1. Si(001)-(2×1):Cl surface (termination intact outside the sites involved), band of the bend of SiH bonded to three Si (2 modes per cell) at the reacting site after the step H2Se(g) → SeH* + H* (at the two atoms of one dimer (bare Si and bare Si)), cell area 2.4 nm²: DFT-PBEsol (remark: the product may have lower forms) intensity-weighted centroid of the harmonic frequencies 576 cm^-1
2. the reaction Ru(cymene)(tmm)* → Ru(CH2C(CH)CH2)(cymene)* + H* on Ru(0001), cymene: p-cymene, tmm: trimethylenemethane: harmonic transition-state theory on rev-vdW-DF2 (remark: this method missed its lab check on barriers; the path may rise further; only an estimate, as no saddle converged) log10(k_1/s⁻¹), forward step, T = 200 °C 6.9, log10(k_1/s⁻¹), forward step, T = 300 °C 7.8, log10(k_1/s⁻¹), forward step, T = 400 °C 8.5, log10 of the backward rate constant in site⁻¹ s⁻¹ at 300 °C and unit coverages -18.1, log10 of the reactive sticking probability at 300 °C 0.0
3. exchange reaction Ga(CH3)3(g) + Si2H6(g) → GaH(CH3)2(g) + CH3SiH2SiH3(g): ωB97M-V//ωB97X-D3(BJ) (remark: not checked against measurements) molar reaction enthalpy Δ_rH at T = 298 K -7.6 kJ/mol, ΔG_rxn (100 °C, 1 bar) -12.8 kJ/mol, ΔG_rxn (200 °C, 1 bar) -14.4 kJ/mol, ΔG_rxn (300 °C, 1 bar) -16.1 kJ/mol, ΔG_rxn (400 °C, 1 bar) -17.8 kJ/mol
4. neutral Fe atom interacting with a neutral Nb atom in vacuum, most stable electronic state found, E = 0 for the dissociated atoms: scalar-relativistic r2SCAN (remark: not checked against measurements) V(r = 0.25 Å) 10830.3 eV, V(r = 0.3 Å) 7076.0 eV, V(r = 0.35 Å) 4711.9 eV, V(r = 0.4 Å) 3280.7 eV, V(r = 0.45 Å) 2349.1 eV, V(r = 0.5 Å) 1714.1 eV